* C15 CaPt2 [Fd-3m], at 1.5 GPa: r2SCAN meta-GGA density of states within about 0.2 eV of the Fermi level 0.641 states/eV per atom